First-principles data

[LDA] trigonal ordered Si0.5Ge0.5 in P3m1, +3% (0001) biaxial strain: volume per atom = 21.6 Å³ per atom
[PBEsol] cubic LiRhIn2 in Fm-3m: volume per atom = 16.6 Å³ per atom
[r²SCAN] orthorhombic HfSi2N4 in Imma: volume per atom = 10.0 Å³ per atom
[PBE] tetragonal palladium dioxide (PdO2) in I41/amd, -1% axial strain in the [001] direction: volume per atom = 12.8 Å³ per atom